DFT results

compound	case	theory	remark	transition-state Bader charge of the reacting N atom [e]	transition-state Bader charge of the reacting H atom [e]	transition-state Bader charge of the reacting Ru atom [e]	transition-state Bader charge of the reacting C atom [e]
a-Si3N4 with 4.3 NH2/nm² and 4.3 NH/nm²	reaction N-H* + Ru(EtCp)2 → N-Ru(EtCp)* + EtCpH (Ru(EtCp)2 = bis(ethylcyclopentadienyl)ruthenium) at a full inhibitor layer of 1,2,4-triazole (bound by triazole + NH2* → C2H2N3* + NH3; 3.4 per nm²), 1.16 nm² cell	r2SCAN+rVV10	one patch of a glass that a learned potential made; the slab has a lower form	-2.08	0.37	0.82	-0.20